{"compound": "MnAl3Sb3Se", "space_group": "#160", "system": "start: HSE06", "method": "spin-polarised G0W0@HSE06 (with r²SCAN+U's spin-orbit coupling added)", "G0W0(HSE06) quasiparticle gap including SOC [eV]": 1.90, "conduction band edge spin splitting (HSE06+G0W0 with SOC) [eV]": 0.00, "HSE06+G0W0+SOC energy of the lowest empty d level relative to the conduction band minimum [eV]": 0.88}